Computed values

## Sc-doped Σ5 (001) twist grain boundary of bcc Mo, substitutional solute on the Mo site, 2.01 atoms nm⁻²
DFT (r2SCAN) results
shortest scandium-molybdenum distance: 2.77 Å
Sc solute Bader net charge: 1.43 e
extra boundary-normal displacement of the grains compared with the clean boundary (positive = expansion): 0.09 Å